- tetragonal YScP2O8 in I-4m2: HSE06 (remark: doubtful: it includes the strain energy of another functional's geometry) energy of mixing from ScPO4 and YPO4 in the I41/amd structure 18.53 meV/atom
- CoFe in P-6m2, (11-20) surface, 6.1 Å film: PBE work function 3.28 eV
- monoclinic NbWSe4 in Cm, sheet, layer count 1: vdW-DF-cx (remark: doubtful: it includes the strain energy of another functional's geometry) energy of formation -0.63 eV per atom
- monoclinic Na2LaLuS4 in C2/m: PBE lattice constant a 13.56 Å, lattice constant b 4.062 Å, lattice constant c 7.071 Å, density 4.226 g/cm³, mean distance to the nearest neighbour 2.785 Å, β of the conventional cell 99.84 °
- ZrN, (10-10) film, about 8 Å thick, with niobium in place of the outermost zirconium: PBE work function 3.54 eV
- wurtzite BP in P63mc, neutral B-on-P antisite, 36-atom cell, B-rich: LDA defect formation energy 2.33 eV
- monoclinic ordered Si2.5Ge0.5C2 in Cm, neutral V_Si center (site 3 of 5), supercell size: 30 atoms: GFN1-xTB (tight binding) density of states within about 0.4 eV of the Fermi level 0.273 states/eV per atom
- cubic MnPtSb in F-43m, neutral V_Mn center, 24 atoms per supercell, pure elements as reference: r2SCAN (remark: doubtful: it includes the strain energy of another functional's geometry) defect formation energy 1.75 eV
- fcc Cu(001) surface, 8.9-Å-thick slab: PBEsol calculated band gap 0.00 eV [experiment: bulk Cu (Fm-3m): band gap = 0 eV (a metal, no gap)]
- rhombohedral MnS in R-3m, neutral V_Mn center, supercell size: 28 atoms: PBEsol (remark: doubtful: the moment doesn't fit the electron count, so bands are partly filled on this k-mesh) net spin moment of the cell 4.167 μB, largest spin moment on one atom 4.014 μB
- HfZrTiSe6, neutral Hf vacancy in a sheet, 36-atom cell: PBE work function 5.96 eV
- beta-Sn3N4(0001) surface in P63/m, 3.4-Å-thick slab: SevenNet-0 (machine-learned potential) surface energy 0.83 J/m²
- trigonal ordered Sn0.25Si0.75C in P3m1, As_C center (site 1 of 4), -1.5% biaxial strain in the (0001) plane (indexed on the ordered cell), 1 in 16: PET-OMAD-S (machine-learned potential) substitution energy 2.63 eV
- ZrCrRu2 in P4/mmm, (110) surface, 8.9 Å film: PBE work function 4.18 eV
- tetragonal FeNi3ZnAl3(110) surface in P4mm, 8.3-Å-thick slab: PBE surface energy 1.68 J/m²
- monoclinic In2GeSiO7 in Cm, neutral V_O center (site 4 of 5), supercell size: 33 atoms: HSE06@PBE calculated widest gap near the Fermi level 2.401 eV, calculated gap between filled and empty levels 2.401 eV
- zircon-type TbVO4: MS2 largest spin moment on one atom 5.837 μB
- Na2PS3 in C2/m, (110) surface, 11.1 Å film: HSE06@PBE ionization potential 5.71 eV
- Si-I: r2SCAN longitudinal speed of sound in a polycrystal 9.017 km/s, transverse speed of sound in a polycrystal 5.424 km/s, elastic Debye temperature 656.7 K [experiment: longitudinal speed of sound = 8429 m/s, transverse speed of sound = 5.4 km/s, Debye temperature = 636 K (calorimetric, near 0 K, from T^3 law)]
- rhombohedral CdMg2O3 in R3: PBEsol energy of formation -2.09 eV per atom
- C15 HfV2 in Fd-3m, W substituting for Hf, 25% W: revTPSS density of states within about 0.4 eV of the Fermi level 1.590 states/eV per atom
- Li2TaNbO6 in R3: PET-OMAD-S (machine-learned potential) elastic Debye temperature 367.5 K
- orthorhombic RuB2(100) surface in Pmmn, 7.1-Å-thick slab: r2SCAN work function 4.87 eV
- monoclinic ordered Ga0.25Al0.75As0.75Sb0.25(010) surface in Cm, 4.1-Å-thick slab: PBE+D3(BJ) electron affinity 3.53 eV
- orthorhombic PdSn(100) surface in Pnma, 6.1-Å-thick slab: rev-vdW-DF2 (remark: doubtful: it includes the strain energy of another functional's geometry) surface energy 1.15 J/m²
- monoclinic SnSi2Ge3 in Cm: PBEsol bulk modulus 68 GPa
- Pt3Au2Ag in Amm2: r²SCAN+D3(BJ) calculated band gap 0.00 eV
- rhombohedral Sc5Ga3O12 in R3: PBE+rVV10L (remark: doubtful: it includes the strain energy of another functional's geometry) energy of mixing from Sc2O3 and Ga2O3 in the R-3c structure 27.68 meV/atom
- GeSi3O8 in C2/m, B substituting for Si (site 2 of 2), 1 in 9: r²SCAN+rVV10 calculated widest gap near the Fermi level 4.783 eV, calculated gap between filled and empty levels 0.000 eV
- monoclinic ordered Sn0.5Si0.5O2(010) surface in Pc, 10.7-Å-thick slab: HSE06@PBE calculated smallest direct gap 4.690 eV
- orthorhombic NbCoPb in Imm2, with +3% equibiaxial strain applied parallel to (110): LDA (VWN) calculated widest gap near the Fermi level 0.776 eV, calculated gap between filled and empty levels 0.776 eV
- ZnS in Cm, Cd substituting for Zn (site 5 of 5), 1 in 15: PBEsol calculated widest gap near the Fermi level 1.972 eV, calculated gap between filled and empty levels 1.972 eV [experiment: undoped ZnS (phase not stated): band gap = 3.7 eV (0 K)]